Calculated properties

formula & space group & system & method & remark & result \\
\hline
am-InGaZnO4 & - & O atom (bonded to 2 In and 2 Zn; 2.99 Å from the defect) at interstitial H (charge +1; as a hydroxyl; nearest metals Ga at 2.3 Å, Zn at 2.4 Å, Zn at 2.6 Å, In at 2.8 Å and In at 2.8 Å) & r²SCAN & not checked against measurements; a learned potential made the glass; includes a lasting rearrangement of the glass; without the cell's charged background, about 0.2 eV higher per unit of positive charge; with the core hole its sign may differ & initial-state O 1s binding-energy shift (relative to its element's mean in the defect-free film) -0.45 eV; initial-state O 1s binding-energy shift (relative to the same atom without the defect) 0.11 eV \\
reaction Ti(CH3)Cl3(g) + 2 [AlI3]2(g) + 13/2 H2(g) → TiAl(s) + 3 AlCl(g) + CH4(g) + 12 HI(g) & - & - & RPBE//rev-vdW-DF2 & this method missed its lab check, putting depositions too far uphill & electronic reaction energy 15.01 eV; reaction free energy with each gas at 1 bar (200 °C) 9.94 eV; reaction free energy with each gas at 1 bar (300 °C) 8.98 eV; reaction free energy with each gas at 1 bar (400 °C) 8.04 eV \\
gas-phase dissociation Ti(NH2)2(NMe2)⁻ → Ti(NH2)(NMe2)⁻ + NH2 & - & - & ωB97M-V//ωB97X-D3(BJ) & not checked against measurements; a ground state's spin is unsure; spin-contaminated; the ion is at best metastable & dissociation energy at 0 K 3.63 eV \\
dimerized 2×1 (100) surface of Si0.5Ge0.5 with one hydrogen atom chemisorbed on each dimer atom & - & band of the torsion of CH3 bonded to N (mixed with the skeletal bend at Hf bonded to three N and Si; motion of the slab's own bonds; 4 modes per cell) at the reacting site after the step Si-H* + Hf(NMe2)4 → Si-Hf(NMe2)3* + HNMe2, 1.2 nm² cell & r²SCAN+rVV10 & not checked against measurements; this method's intensities are noisy on Si and Ge, and weak ones by twofold or more; one random arrangement of the alloy; the product may have lower forms & infrared intensity (per cell, field normal to the surface) 13 km/mol \\
gaseous Zr(SH)3 & - & name: tris(sulfanyl)zirconium & B2GP-PLYP-D3(BJ)//ωB97X-D3(BJ) & not checked against measurements & vertical ionization energy 7.27 eV; adiabatic ionization energy 6.91 eV; vertical electron affinity 1.20 eV; adiabatic electron affinity (the anion is rearranged) 3.42 eV; anion vertical detachment energy (the anion is rearranged) 4.70 eV \\
gas-phase dissociative ionization e⁻ + AsH(iPr) → AsH⁺ + iPr + 2 e⁻ & - & - & ωB97M-V//ωB97X-D3(BJ) & not checked against measurements & thermochemical threshold energy at 0 K 11.72 eV \\
Heusler Cu2HfAl & Fm-3m & r2SCAN structure & PBEsol + Boltzmann transport with a constant mean free path & the same calculation in r2SCAN missed its lab check & apparent carrier density from the size of the mean Hall coefficient at 295 K 2.74 ×10²² cm⁻³; Hall mobility at 295 K per nm of mean free path 1.94 cm²/(V s) \\
reaction Mo((CH3)3CN)2(CH3)Cl* + H* → Mo((CH3)3CN)2Cl* + CH4* on Mo(110) & - & - & harmonic transition-state theory on RPBE//rev-vdW-DF2 & further bonds break past the saddle & log10 of the backward rate constant in s⁻¹ (300 °C, per site at unit coverages) -2.2 \\
β-Si3N4(0001) slab capped with 6.0 NH2/nm² and 6.0 NH/nm² & - & etch step (*N)2(*NH)Si(OH) + HCOOH(g) → (*N)(*NH)Si(OCHO)(OH) + *NH (HCOOH breaking the Si-N back bond (to *N)), 1.50 nm² cell & rev-vdW-DF2//r²SCAN+rVV10 & not checked against measurements & adsorption energy before reaction (negative if bound) -0.66 eV; reaction energy (from the separated reactants to the product) 1.19 eV; reaction energy (from the separated reactants to the product, at the best site found) 0.31 eV \\
hydroxylated α-quartz SiO2(0001) (9.7 geminal silanols/nm²) & - & etch step (*O)2Si(OH)2 + H2O(g) + NH3(g) → (*O)Si(OH)3 + *OH + NH3(g) (H2O breaking the Si-O back bond, with NH3 as the proton's relay), 1.44 nm² cell & HSE06-D3(BJ)//r²SCAN+rVV10 with a CCSD(T) cluster correction & not checked against measurements & co-adsorption energy of both molecules before reaction (negative if bound) -1.04 eV; reaction energy (from the separated reactants to the separated products) 0.64 eV; reaction energy (from the separated reactants to the adsorbed products, before desorption) 0.28 eV \\
4H-SiC (space group P6₃mc) in which P replaces 2.08% of the C atoms (1.0×10²¹ cm⁻³) & - & periodic array of neutral dopants, site beside 4 Si (hexagonal), at the undoped r2SCAN lattice, site symmetry 3m, no spin-orbit coupling & LAK on r²SCAN geometries & not checked against measurements; another form is close in energy, and other methods may prefer it & shift on doping of the lowest level into which the conduction band edge splits -0.332 eV; spectral weight of the lowest level into which the conduction band edge splits 27 %; shift on doping of the second-lowest level into which the conduction band edge splits -0.046 eV; spectral weight of the second-lowest level into which the conduction band edge splits 72 % \\
tetragonal (P42/nmc) HfO2 co-doped with 3.12 at.% Lu and 3.12 at.% Ta (cation basis) & - & stress-free, one quasi-random Hf30LuTaO64 cell & r²SCAN+rVV10 & - & mean Bader charge of Lu 2.23 e; mean Bader charge of Hf 2.74 e; mean Bader charge of Ta 3.02 e; mean Bader charge of O -1.37 e \\
ordinary Zn–O bond in the vicinity of the interface of amorphous Al2O3 on amorphous InGaZn4O7 & - & 0.1 Å into the amorphous InGaZn4O7 from interface 2, total charge 0, reaction: Zn-O + H2 → Zn-H + H-O & RPBE & one path at one site in one model; not checked against measurements & forward barrier 0.92 eV; reverse barrier 0.93 eV; reaction energy (final less initial state) -0.01 eV \\
antipolar orthorhombic (Pbca) HfO2 with Y on 12.5% of the cation sites and compensating vacancies on 3.12% of the O sites, with the dopants filling adjacent cation planes in turn, normal to the polar phase's a axis & - & stress-free, Hf28Y4O62 cell & LDA & not checked against measurements & energy relative to the polar Pca21 phase -8.5 meV per formula unit \\
gaseous RuF3Cl⁺ & - & doublet, cation of: chlorotrifluororuthenium & ωB97X-D3(BJ) & a ground state's spin is unsure & shortest Ru-F distance (center to ligand) 1.752 Å; longest Ru-F distance (center to ligand) 1.769 Å; Ru-Cl distance 2.114 Å; smallest Cl-Ru-F angle 100 degrees; largest Cl-Ru-F angle 103 degrees; smallest F-Ru-F angle 110 degrees \\
dissociation step *SiF3CH3 → *CH3 + *SiF3 on the (0001) facet of Ru & - & - & harmonic transition-state theory on RPBE//rev-vdW-DF2 & the reactant is unbound in this method, so this means little & log10 of the forward rate constant in s⁻¹ (200 °C) -3.1; log10 of the forward rate constant in s⁻¹ (300 °C) -0.7; log10 of the forward rate constant in s⁻¹ (400 °C) 1.0 \\